r2SCAN on rescaled PBEsol geometries gives (0001) cleavage with Hf replacing Co atoms at the fracture plane in hexagonal Co (cobalt) in P6_3/mmc, No. 194 (4.78 Hf per nm² or 1 per 4 primitive cells of the plane, neutral cell, cut between atomic planes 1.98 Å apart) (remark: the same calculation in PBEsol missed its lab check) a change in relaxed ideal work of fracture per Hf atom (energy at the new surface minus that in the bulk, negative if embrittling) of -0.71 eV and a relaxed (W_sep − W_sep,pure)/W_sep,pure of -12.4 %.